Computed values

According to LAK, tetragonal Ti2HfBi intermetallic [P4/mmm, No. 123] has a density of states within about 0.2 eV of the Fermi level of 0.975 states/eV per atom and a mean Fermi velocity of 2.599 10⁵ m/s.
At the DFT-PBEsol level, tetragonal silver tin antimonide Ag4SnSb [P4/mmm, No. 123] ((110) plane strained biaxially by +1%) shows a density of states within about 0.2 eV of the Fermi level of 0.329 states/eV per atom, an energy relative to the unstrained cell of 1.501 meV/atom and a mean in-plane stress, positive in tension of 1.300 GPa.
At the LDA (VWN) level, orthorhombic HfZrCoNi intermetallic [Amm2, No. 38] ((001) plane strained biaxially by +2%) shows a density of states within about 0.2 eV of the Fermi level of 0.768 states/eV per atom and a mean Fermi velocity of 3.187 10⁵ m/s.
At the DFT-PBEsol level, trigonal CoPdNi2In intermetallic [P3m1, No. 156] shows a density of states within about 0.2 eV of the Fermi level of 1.117 states/eV per atom, a spin polarisation near the Fermi level of -66.52 %, a shear modulus (Hill average) of 37.37 GPa, a Young's modulus (Hill average) of 103.6 GPa, an elastic constant C11 of 210.8 GPa and an elastic constant C12 of 155.1 GPa.
At the DFT-r2SCAN level, In3NAsSb [P3m1] (+0.5% uniaxial strain along [1-100]) shows a density of states within about 0.2 eV of the Fermi level of 0.155 states/eV per atom, a resistivity times mean free path, ρλ (mean over directions) of 70.43 10⁻¹⁶ Ω m², an energy relative to the unstrained cell of 0.054 meV/atom and a uniaxial stress, positive in tension of 0.194 GPa.
According to r2SCAN+D3(BJ), trigonal Pd3TeS3Se2 [P3m1, No. 156] has a density of states within about 0.2 eV of the Fermi level of 0.368 states/eV per atom.
At the SCAN+rVV10 level, MgYIr2Ga2 [P-3m1] (-2% biaxial strain in the (0001) plane) shows a density of states within about 0.2 eV of the Fermi level of 0.306 states/eV per atom, an energy relative to the unstrained cell of 14.48 meV/atom and a mean in-plane stress, positive in tension of -7.364 GPa.
According to DFT-r2SCAN, tetragonal Rh5Ni intermetallic [P4/mmm, No. 123] (uniaxially strained by +1% along [001]) has a density of states within about 0.2 eV of the Fermi level of 1.364 states/eV per atom, an energy relative to the unstrained cell of 1.138 meV/atom and a uniaxial stress, positive in tension of 2.522 GPa.
According to r2SCAN+SOC, trigonal rubidium sodium cadmium fluoride RbNaCdF6 [P312, No. 149] (remark: doubtful: a missing or small moment may come from starting with too little spin, or none) has a density of states within about 0.2 eV of the Fermi level of 1.218 states/eV per atom.
According to DFT (LDA), orthorhombic ordered Cd0.75Mg0.25O [Pmmm, No. 47] (keeping the Ca3MgO4 lattice) has a density of states within about 0.2 eV of the Fermi level of 0.103 states/eV per atom.
According to DFT-PBEsol, GeNb2SiSb2 [P-4m2] has a density of states within about 0.2 eV of the Fermi level of 0.202 states/eV per atom, a shear modulus (Hill average) of 101.7 GPa, a Young's modulus (Hill average) of 246.3 GPa, an elastic constant C11 of 251.4 GPa, an elastic constant C12 of 90.65 GPa and an elastic constant C13 of 80.18 GPa.
According to GAM, orthorhombic Ag5Li intermetallic [Pmmm, No. 47] (remark: doubtful: it relaxed to a cell whose proportions differ from the given one's by over 8%) has a density of states within about 0.2 eV of the Fermi level of 0.326 states/eV per atom.
At the DFT-HSE06 level, C15 NbCo2 shows a density of states within about 0.2 eV of the Fermi level of 0.908 states/eV per atom.
At the N12 level, tetragonal calcium copper silicide CaCuSi3 [I4mm, No. 107] shows a density of states within about 0.2 eV of the Fermi level of 0.195 states/eV per atom.
According to DFT-r2SCAN, orthorhombic CaAgZn2Al intermetallic [Imm2, No. 44] (keeping the SrAgZn2Al lattice) has a density of states within about 0.2 eV of the Fermi level of 0.475 states/eV per atom, a Drude plasma energy (mean over directions) of 6.146 eV and a resistivity times mean free path, ρλ (mean over directions) of 11.37 10⁻¹⁶ Ω m².
At the rev-vdW-DF2 level, rhombohedral Sc4PdNi2Cu intermetallic [R-3m, No. 166] (+4.5% shear deformation between [0001] and [1-100]) shows a density of states within about 0.2 eV of the Fermi level of 0.700 states/eV per atom.